With r2SCAN on HSE06 geometries, we obtain for a substitutional Fe impurity at the Si site in 3C-silicon carbide (space group F-43m) (3C phase, defect charge 0, total spin 2, near-C3v symmetry) (remark: may be spin-contaminated) a net spin on all the C atoms of 0.40 electrons, a net spin on all the Fe atoms of 3.35 electrons and a net spin on all the Si atoms of 0.25 electrons.